{"formula": "Pt2ScSi2(100) surface", "sg": "P4/nmm, No. 129", "case": "film thickness 5.8 Å", "xc": "r²SCAN", "remark": "doubtful", "N(E) within ~0.2 eV of E_F [states/eV per atom]": 0.585}
{"formula": "SnPbS2", "sg": "R-3m, No. 166", "case": "neutral antisite Pb on the S sublattice (next to 6 Pb), 32-atom supercell, referenced to the pure elements", "xc": "PET-OMat-S (machine-learned potential)", "E_form [eV]": 2.9}
{"formula": "Ti2TaHfSe8", "sg": "Cm, No. 8", "case": "two-dimensional (2D) nanosheet, 2 ML", "xc": "r2SCAN+D3(BJ)", "N(E) within ~0.2 eV of E_F [states/eV per atom]": 0.379}
{"formula": "Sn4AuPt(101) surface", "sg": "P4/mmm, No. 123", "case": "film thickness 11.4 Å", "xc": "PBEsol", "remark": "doubtful", "N(E) within ~0.2 eV of E_F [states/eV per atom]": 0.466}
{"formula": "Fe3Ge", "sg": "Pm-3m, No. 221", "case": "substitutional Pt on the Ge site, 1 out of 8", "xc": "r²SCAN", "N(E) within ~0.4 eV of E_F [states/eV per atom]": 0.540, "spin polarization around the Fermi energy [%]": -19.42, "M_tot per cell [μ_B]": 61.4, "maximum spin magnetic moment on a single atom [μ_B]": 2.735}
{"formula": "AgMgBa", "sg": "I4/mmm, No. 139", "case": "neutral Ba vacancy defect, 30 atoms per supercell", "xc": "HSE06", "N(E) within ~0.4 eV of E_F [states/eV per atom]": 0.617}
{"formula": "In2CuPd3", "sg": "P4/mmm, No. 123", "xc": "BEEF-vdW", "remark": "doubtful: it includes the strain energy of another functional's geometry", "ΔE_f [eV per atom]": -0.4}
{"formula": "BiRhSr(010) surface", "sg": "P21/m, No. 11", "case": "film thickness 9.0 Å", "xc": "SG4", "remark": "doubtful: it includes the strain energy of another functional's geometry", "surface formation energy [J/m²]": 0.9}
{"formula": "In6N4PAs", "sg": "P3m1, No. 156", "case": "substitutional O on the N site (site 3 of 4), 1 out of 12", "xc": "LDA", "remark": "doubtful: it includes the strain energy of another functional's geometry", "substitutional energy [eV]": -2.2}
{"formula": "Ir2Ti3Ge3", "sg": "P-62m, No. 189", "case": "neutral antisite Ti on the Ir sublattice, 24 atoms per supercell", "xc": "r²SCAN", "remark": "doubtful: the average over energy may be far from the value at the Fermi level itself, and can even change the other way", "N(E) within ~0.4 eV of E_F [states/eV per atom]": 0.636}
{"formula": "VSe2", "sg": "P-6m2", "case": "sheet, 4 layers", "xc": "r2SCAN+D3(BJ)", "E_vac − E_CBM [eV]": 5.3}
{"formula": "TiGe2", "sg": "P21/m, No. 11", "xc": "r²SCAN", "length of lattice vector a [Å]": 3.654, "length of lattice vector b [Å]": 3.675, "unit-cell parameter c [Å]": 7.406, "density [g/cm3]": 6.654, "mean distance to the closest neighbouring atom [Å]": 2.602, "average bond length from Ge to its 8 closest atoms [Å]": 2.701, "experiment": "TiGe2 (TiSi2 type, Fddd): density = 6.69 g/cm³ (X-ray)"}
{"formula": "orthorhombic Cu2GeSe3", "sg": "Imm2", "case": "Mo substituting for Cu, 25% Mo", "xc": "OFR2", "N(E) within ~0.4 eV of E_F [states/eV per atom]": 0.334}
{"formula": "K2TeI4", "sg": "I4/mmm, No. 139", "xc": "HSE06", "elastic tensor component C44 [GPa]": 2.01, "polycrystalline Poisson's ratio ν (Hill average)": 0.297, "polycrystalline longitudinal sound velocity [km/s]": 1.871, "transverse wave speed c_T in a polycrystalline solid [km/s]": 1.005, "θ_D^el [K]": 92.92}
{"formula": "CaSrO2", "sg": "P4/mmm, No. 123", "case": "neutral O vacancy defect (next to 4 Ca and 2 Sr), 32 atoms per supercell", "xc": "r²SCAN", "average outward relaxation of the first-neighbor shell around the defect [Å]": 0.072, "largest atomic shift in the host crystal [Å]": 0.108}
{"formula": "BiMgCs", "sg": "P4/nmm, No. 129", "xc": "WC", "calculated VBM–CBM gap [eV]": 0.6}
{"formula": "Sr2FeReO6", "sg": "I4/m", "case": "(100) surface, 5.5 Å film", "xc": "PBEsol", "remark": "doubtful", "surface formation energy [J/m²]": 1.0}
{"formula": "Fe2C", "case": "(010) thin film, with a thickness of about 10 Å", "xc": "HSE06", "N(E) within ~0.2 eV of E_F [states/eV per atom]": 0.201, "spin polarization around the Fermi energy [%]": -22.17, "maximum spin magnetic moment on a single atom [μ_B]": 3.126}
{"formula": "MgI2", "sg": "P3m1, No. 156", "case": "two-dimensional (2D) nanosheet, 2 ML", "xc": "r2SCAN+D3(BJ)", "cleavage energy [J/m²]": 0.2}
{"formula": "PtTe2", "sg": "P-3m1, No. 164", "case": "substitutional Ag on the Pt site, 1 out of 9", "xc": "r²SCAN", "N(E) within ~0.4 eV of E_F [states/eV per atom]": 0.384}
{"formula": "RuCrMo2N4", "sg": "P-3m1, No. 164", "xc": "HISS", "N(E) within ~0.4 eV of E_F [states/eV per atom]": 0.308}
{"formula": "Hf4CaSr3O12", "sg": "Pm, No. 6", "xc": "HSE06", "calculated widest band gap in the vicinity of the Fermi level [eV]": 5.903, "calculated energy of the lowest unoccupied state relative to the highest occupied state [eV]": 5.903}
{"formula": "In2Al2Se3S", "sg": "Cm", "xc": "PBEsol", "V/N [Å^3/atom]": 28}
{"formula": "Ti5Se4", "sg": "I4/m", "case": "Ce substituting for Ti (12-fold site), 1 in 15", "xc": "HSE06", "substitutional energy [eV]": 1.5}
{"formula": "Al2Cr2V3(11-20) surface", "sg": "R-3m, No. 166", "case": "film thickness 10.5 Å", "xc": "r²SCAN", "remark": "doubtful", "N(E) within ~0.2 eV of E_F [states/eV per atom]": 0.681, "spin polarization around the Fermi energy [%]": 14.65, "maximum spin magnetic moment on a single atom [μ_B]": 3.189}
{"formula": "Pb6SeTe5", "sg": "Pmmm, No. 47", "case": "substitutional P on the Te site (site 3 of 3), 1 out of 10", "xc": "r²SCAN", "length of lattice vector a [Å]": 4.501, "length of lattice vector b [Å]": 6.431, "unit-cell parameter c [Å]": 13.78, "doped-site bond distance d_avg, averaged over the 6 nearest neighbours [Å]": 2.997, "volumetric strain based on volume per atom [%]": -2.184}
{"formula": "Cs2TlVSe4", "sg": "I-42m", "case": "Pb substituting for Tl, 1 in 4", "xc": "TASK", "M_tot per cell [μ_B]": 1, "maximum spin magnetic moment on a single atom [μ_B]": 0.954}
{"formula": "NiHf2P", "sg": "P21/m, No. 11", "xc": "LDA", "N(E) within ~0.2 eV of E_F [states/eV per atom]": 0.615}
{"formula": "ZnCdGe2O6(001) surface", "sg": "C2/c, No. 15", "case": "film thickness 5.3 Å", "xc": "HSE06", "calculated VBM–CBM gap [eV]": 2.6}
{"formula": "AlZnY2", "sg": "Fm-3m, No. 225", "xc": "r²SCAN", "N(E) within ~0.4 eV of E_F [states/eV per atom]": 0.568}
{"formula": "Hf3V2Ge3", "sg": "P63/mcm", "xc": "HSE06", "N(E) within ~0.4 eV of E_F [states/eV per atom]": 0.414}
{"formula": "LuKO2(11-20) surface", "sg": "P63/mmc, No. 194", "case": "film thickness 6.7 Å", "xc": "r2SCAN+D3(BJ)-ATM", "E_vac − E_CBM [eV]": 0.9}